Compound, Space group, System, Functional, Remark, Result, experiment
alpha-quartz SiO₂, -, "complex of Al incorporated on the Si sublattice and a H interstitial defect, spin-polarized, total moment 0 μB at charge state 0 and 1 μB at charge state -1", HSE06 hybrid DFT, one charge is never the lowest (negative U), E(-/0) - E_VBM 7.28 eV; E_CBM - E(-/0) 0.54 eV, -
cubic C, "Fd3̄m, No. 227", "complex of a substitutional S dopant and a substitutional S dopant, lowest-energy configuration for each charge state", r2SCAN meta-GGA, -, E(0/+) - E_VBM 2.60 eV; pressure coefficient of the (+1/0) transition level relative to the valence band maximum 1 meV/GPa; pressure coefficient of the energy separation from the (+1/0) level up to the CBM 4 meV/GPa, -
Ga7AlAs8, F-43m, "Zr on Al's site, an ordered alloy", r2SCAN with HSE06 band edges, "spin-orbit coupling matters here, and is left out; less sure for a partly filled d or f shell; this method missed its lab check", E(0/+) - E_VBM 1.12 eV; E_CBM - E(0/+) 0.36 eV, -
luzonite Ga₀.₇₅Al₀.₂₅As, -, "Si interstitial defect, alloy with ordered site occupancies", G0W0@r2SCAN + r2SCAN relaxation energies, a charge may not be stable; a lower state may be missing; not converged with the cell's size; not checked against measurements, E(2-/0) - E_VBM 1.71 eV, -
GaP, -, "complex of Zn incorporated on the Ga sublattice and a P-site vacancy, lowest-energy configuration for each charge state", DD-r2SCAN, not checked against measurements, E(0/2+) - E_VBM 0.44 eV; pressure coefficient of the (+2/0) transition level relative to the valence band maximum -79 meV/GPa; pressure coefficient of the energy separation from the (+2/0) level up to the CBM 61 meV/GPa, -
GaAs, -, "complex of a Ga-site vacancy and a H interstitial defect, spin-polarized, total moment 1 μB at charge state -1 and 0 μB at charge state -2", r2SCAN meta-GGA, this method missed its lab check, E(2-/-) - E_VBM 0.34 eV; E_CBM - E(2-/-) 0.62 eV, -
InP, -, "Ta incorporated on the In sublattice, spin-polarized, total moment 0 μB at charge state +2 and 1 μB at charge state +1", DD-r2SCAN, -, E(+/2+) - E_VBM 0.57 eV; E_CBM - E(+/2+) 0.90 eV, -
monoclinic HfO₂, "P2₁/c, No. 14", "complex of C incorporated on the O sublattice and S incorporated on the O sublattice, lowest-energy configuration for each charge state", DD-r2SCAN, its two charges lie on unlike sites or axes; not checked against measurements, E(0/+) - E_VBM 3.62 eV; pressure coefficient of the (+1/0) transition level relative to the valence band maximum 7 meV/GPa; pressure coefficient of the energy separation from the (+1/0) level up to the CBM 1 meV/GPa, -
AlN, -, "complex of Li incorporated on the Al sublattice and S incorporated on the N sublattice, lowest-energy configuration for each charge state", DD-r2SCAN, its two charges lie on unlike sites or axes; not checked against measurements, E(0/+) - E_VBM 1.39 eV; pressure coefficient of the (+1/0) transition level relative to the valence band maximum -2 meV/GPa; pressure coefficient of the energy separation from the (+1/0) level up to the CBM 46 meV/GPa, -
zinc-blende ZnS, "F4̄3m, No. 216", Ni incorporated on the Zn sublattice, r2SCAN with HSE06 band edges, less sure for a partly filled d or f shell; the host's gap may be too narrow; this method missed its lab check, E(0/+) - E_VBM 0.48 eV; E_CBM - E(0/+) 2.90 eV; E(-/0) - E_VBM 2.27 eV; E_CBM - E(-/0) 1.10 eV, "ZnS (phase not stated): defect level above the valence band 0.75 eV (for Ni, donor (0/+), substitutional on cation site), defect level above the valence band 2.48 eV (for Ni, single acceptor (0/-)), defect level above the valence band 2.46 eV (for Ni, acceptor (-/0), substitutional on cation site)"
an extra Zn atom in amorphous Zn2SiO4, -, mean over cells' lowest sites, PBEsol on r2SCAN geometries, "not checked against measurements; a learned potential made the glass; charge or spin leaves the guest in some cells; a charge between them is left out, as it didn't stay on the guest", E(0/2+) - E_VBM 1.85 eV, -
A-type La₂O₃, -, "C incorporated on the O sublattice, spin-polarized, total moment 2 μB at charge state 0 and 1 μB at charge state -1", r2SCAN meta-GGA, this method missed its lab check, E(-/0) - E_VBM 2.30 eV; E_CBM - E(-/0) 1.92 eV, -
rhombohedral BaTiO₃, -, Ru interstitial defect, r2SCAN with HSE06 band edges, a lower state may be missing; less sure for a partly filled d or f shell; the host's gap is unsure, E(3+/4+) - E_VBM 1.27 eV; E_CBM - E(3+/4+) 2.69 eV; E(0/+) - E_VBM 3.11 eV; E_CBM - E(0/+) 0.85 eV, -
c-BN, -, "Zn incorporated on the B sublattice, spin-polarized, total moment 2 μB at charge state +1 and 1 μB at charge state 0", DD-r2SCAN, -, E(0/+) - E_VBM 0.45 eV; E_CBM - E(0/+) 6.23 eV, -
monoclinic BiSbTe₃, "P2/m, No. 10", "Ca incorporated on the Bi sublattice, alloy with ordered site occupancies", DD-RSH-CAM + a hydrogenic model with r2SCAN's band mass, "an unsure finite-size correction; spin-orbit coupling matters here, and is left out; this method missed its lab check", E(-/0) - E_VBM 0.00 eV; E_CBM - E(-/0) 0.47 eV, -
C-type Y₂O₃, -, "Y-site vacancy, Y sublattice position coordinated by 6 O atoms, mean separation 2.28 Å, total spin magnetization 1 μB (charge state -2), 0 μB (charge state -3)", HISS, one charge is never the lowest (negative U); this method missed its lab check, E(3-/2-) - E_VBM 2.22 eV; E_CBM - E(3-/2-) 4.20 eV, -
GaN, -, "complex of Sc incorporated on the Ga sublattice and a N self-interstitial, spin-polarized, total moment 1 μB at charge state 0 and 0 μB at charge state -1", DD-r2SCAN, -, E(-/0) - E_VBM 2.66 eV; E_CBM - E(-/0) 1.03 eV, -
monoclinic B₄C, "Cm, No. 8", Ag interstitial defect, DD-RSH-CAM, a lower state may be missing; less sure for a partly filled d or f shell; this method missed its lab check, E(-/+) - E_VBM 2.76 eV; E_CBM - E(-/+) 1.26 eV, -
monoclinic Ga₂O₃, -, "Se incorporated on the O sublattice, O sublattice position coordinated by 3 Ga atoms, mean separation 1.91 Å, total spin magnetization 0 μB (charge state +2), 1 μB (charge state +1)", DD-r2SCAN, one charge is never the lowest (negative U), E(+/2+) - E_VBM 2.52 eV; E_CBM - E(+/2+) 3.02 eV, -
MgAl₂O₄ spinel, -, Pb incorporated on the Mg sublattice, HSE06 hybrid DFT, "spin-orbit coupling matters here, and is left out; the host's gap may be too narrow", E(+/2+) - E_VBM 2.60 eV; E_CBM - E(+/2+) 4.58 eV; E(0/+) - E_VBM 3.32 eV; E_CBM - E(0/+) 3.86 eV, -
InAl3As4, P-43m, "interstitial F, an ordered alloy", r2SCAN with HSE06 band edges, a lower state may be missing, E(-/+) - E_VBM 0.25 eV; E_CBM - E(-/+) 1.90 eV, -
tetragonal ordered Ga₀.₅Al₀.₅Sb, "P4̄m2, No. 115", "As interstitial defect, alloy with ordered site occupancies", DD-RSH-CAM, "a lower state may be missing; spin-orbit coupling matters here, and is left out; this method missed its lab check", E(-/+) - E_VBM 0.51 eV; E_CBM - E(-/+) 0.65 eV, -
ferroelectric LiTaO₃, "R3c, No. 161", Re incorporated on the Ta sublattice, DD-RSH-CAM, "spin-orbit coupling matters here, and is left out; less sure for a partly filled d or f shell", E(+/2+) - E_VBM 3.33 eV; E_CBM - E(+/2+) 3.21 eV, -
alpha-Al₂O₃, "R3̄c, No. 167", "As incorporated on the O sublattice, spin-polarized, total moment 0 μB at charge state +5 and 1 μB at charge state +4", HISS, it has rearranged away from the named sites; an unsure charge correction; this method missed its lab check, E(4+/5+) - E_VBM 2.72 eV; E_CBM - E(4+/5+) 6.72 eV, -
tetragonal rutile SnO₂, -, "Tc incorporated on the Sn sublattice, spin-polarized, total moment 1 μB at charge state +2 and 2 μB at charge state +1", HSE06 hybrid DFT, -, E(+/2+) - E_VBM 0.85 eV; E_CBM - E(+/2+) 2.01 eV, -
cristobalite-like GeSe2, I-42d, Be on Ge's site, r2SCAN+rVV10 with HSE06 band edges + a polaron self-interaction correction, a charge may not be stable, E(2-/-) - E_VBM 1.15 eV; E_CBM - E(2-/-) 1.23 eV, -
bromellite (BeO), -, W incorporated on the Be sublattice, G0W0@r2SCAN + r2SCAN relaxation energies, "spin-orbit coupling matters here, and is left out; less sure for a partly filled d or f shell; the host's gap may be too narrow; not converged with the cell's size; not checked against measurements", E(0/+) - E_VBM 6.66 eV; E(-/0) - E_VBM 7.97 eV; E(2-/-) - E_VBM 8.74 eV, -
cubic ordered ZnSe₀.₂₅S₀.₇₅, "P4̄3m, No. 215", "N interstitial defect, alloy with ordered site occupancies", DD-RSH-CAM, a lower state may be missing; this method missed its lab check, E(0/+) - E_VBM 1.37 eV; E_CBM - E(0/+) 2.34 eV; E(-/0) - E_VBM 2.66 eV; E_CBM - E(-/0) 1.05 eV, -
Si, -, "complex of a substitutional B dopant and a Si self-interstitial, spin-polarized, total moment 0 μB at charge state +1 and 1 μB at charge state 0", DD-r2SCAN, one charge is never the lowest (negative U), E(0/+) - E_VBM 0.89 eV; E_CBM - E(0/+) 0.25 eV, -
monoclinic Al₇BN₈, "Cm, No. 8", "Sc incorporated on the Al sublattice, ordered alloy, Wyckoff position 4b, coordinated by 4 N at an average distance of 1.90 Å", HSE06 hybrid DFT, less sure for a partly filled d or f shell; the carriers may be the host's own; a charge may not be stable; the host's gap may be too narrow, E(2-/-) - E_VBM 4.71 eV; E_CBM - E(2-/-) 0.34 eV, -
cubic Dy₂O₃, "Ia3̄, No. 206", "Pt incorporated on the Dy sublattice, substitutional on Wyckoff letter d (multiplicity 24), surrounded by 6 oxygen atoms averaging 2.28 Å away", HSE06 hybrid DFT, "spin-orbit coupling matters here, and is left out; less sure for a partly filled d or f shell; a charge may not be stable; the carriers may be the host's own; the host's gap may be too narrow", E(2+/3+) - E_VBM 0.07 eV; E_CBM - E(2+/3+) 5.39 eV, -
lone Se adatom on free-standing phosphorene-like (puckered) monolayer SnSe, -, -, dielectric-dependent range-separated hybrid r2SCAN, one charge is never the lowest in HSE06 (negative U); a charge is only barely stable; such values missed their lab check, E(+/2+) - E_VBM 0.21 eV; E_CBM - E(+/2+) 1.98 eV; (+2/+1) charge transition level relative to the vacuum level -4.87 eV, -